Computed values

crystal  system  functional  remark  result
methyl-functionalized amorphous SiO2 (model of SiOCH) with 2.8 Si-CH3/nm² and 1.4 OH/nm²  bis(ethylcyclopentadienyl)ruthenium adsorbed on a full inhibitor layer of butyltrihydroxysilane (bound by Si(nBu)(OH)3 → SiC4H11O3* + H*; 2.8 per nm²), 1.45 nm² surface unit cell, gas-phase pressure of 10 Pa  transition-state theory on rev-vdW-DF2//r2SCAN+rVV10  not checked against measurements; one patch of a glass that a learned potential made; the slab may have a lower form; with estimated vibrations  log10 θ_mol,eq (fractional, non-reactive) at 250 °C -7.8
a-Si3N4 with 4.3 NH2/nm² and 4.3 NH/nm²  isopropanol adsorbed, 1.16 nm² surface unit cell, gas-phase pressure of 10 Pa  transition-state theory on r2SCAN+rVV10  not checked against measurements; one patch of a glass that a learned potential made; the slab has a lower form  log10 θ_mol,eq (fractional, non-reactive) at 250 °C -4.6
pristine Cu(111)  methoxo(methyl)bis(methylcyclopentadienyl)hafnium adsorbed on a full inhibitor layer of ethanol (bound by EtOH → C2H5O* + ½ H2; 4.7 per nm²), less one molecule per cell,, 1.48 nm² surface unit cell, gas-phase pressure of 10 Pa  transition-state theory on optB88-vdW//r2SCAN+rVV10  not checked against measurements; the inhibitors move aside, over an unknown barrier; with estimated vibrations  log10 θ_mol,eq (fractional, non-reactive) at 250 °C -4.5
bare Ru(0001)  (1-ethyl-1,4-cyclohexadiene)(ethylbenzene)ruthenium adsorbed on a full inhibitor layer of butylphosphonic acid (bound by BuPO3H2 → PC4H10O3* + ½ H2; 5.7 per nm²), 1.57 nm² cell, gas at 10 Pa  transition-state theory on optB88-vdW//r2SCAN+rVV10  not checked against measurements; crowded by its periodic images; the reference layer relaxed to a lower form; with estimated vibrations  log10 θ_mol,eq (fractional, non-reactive) at 250 °C -6.1
OH-terminated amorphous Al2O3 (7.2 OH nm⁻²)  ethanol adsorbed, 1.11 nm² surface unit cell, gas-phase pressure of 10 Pa  transition-state theory on HSE06-D3(BJ)//r2SCAN+rVV10  not checked against measurements; one patch of a glass that a learned potential made; the slab has a lower form  log10 θ_mol,eq (fractional, non-reactive) at 250 °C -3.4
OH-terminated amorphous Ta2O5 (4.7 OH nm⁻²)  H2O adsorbed on a full inhibitor layer of bis(dimethylamino)dimethylsilane (bound by SiMe2(NMe2)2 + H* → SiC4H12N* + C2H7N; 3.1 per nm²), 1.27 nm² surface unit cell, gas-phase pressure of 10 Pa  transition-state theory on optB88-vdW//r2SCAN+rVV10  r2SCAN+rVV10 missed its lab check on layers' densities and losses; one patch of a glass that a learned potential made; the slab has a lower form  log10 θ_mol,eq (fractional, non-reactive) at 250 °C -6.3
pristine W(110)  (cyclopentadienyl)tris(dimethylamido)hafnium adsorbed on a full inhibitor layer of diethyl sulfide (bound by Et2S → C2H5S* + C2H5*; 2.7 per nm²), less one molecule per cell,, 1.48 nm² surface unit cell, gas-phase pressure of 10 Pa  transition-state theory on optB88-vdW//r2SCAN+rVV10  not checked against measurements; the inhibitors move aside, over an unknown barrier; with estimated vibrations  log10 θ_mol,eq (fractional, non-reactive) at 250 °C -7.7
OH-terminated amorphous HfO2 (6.7 OH nm⁻²)  trichloro(cyclopentadienyl)hafnium adsorbed on a full inhibitor layer of bis(dimethylamino)dimethylsilane (bound by SiMe2(NMe2)2 + H* → SiC4H12N* + C2H7N; 1.7 per nm²), less one molecule per cell,, 1.19 nm² surface unit cell, gas-phase pressure of 10 Pa  transition-state theory on ωB97M-V//r2SCAN+rVV10  not checked against measurements; one patch of a glass that a learned potential made; with estimated vibrations  log10 θ_mol,eq (fractional, non-reactive) at 250 °C -2.7
pristine Mo(110)  Mo(C6H6)2 adsorbed on a full inhibitor layer of bis(dimethylamino)dimethylsilane (bound by SiMe2(NMe2)2 → SiC6H17N2* + ½ H2; 2.0 per nm²), 1.54 nm² surface unit cell, gas-phase pressure of 10 Pa  transition-state theory on r2SCAN+rVV10  not checked against measurements; a structure isn't fully relaxed; with estimated vibrations  log10 θ_mol,eq (fractional, non-reactive) at 250 °C -6.7
clean (100)-oriented TiN surface  MoCl5 adsorbed on a full inhibitor layer of methanethiol (bound by MeSH → CH3S* + ½ H2; 6.2 per nm²), less one molecule per cell,, 1.78 nm² surface unit cell, gas-phase pressure of 10 Pa  transition-state theory on r2SCAN+rVV10  not checked against measurements; it binds more strongly between the inhibitors; its electronic state is in doubt; the adsorbed precursor is ionized, so this holds only at about one per cell; with estimated vibrations  log10 θ_mol,eq (fractional, non-reactive) at 400 °C -2.5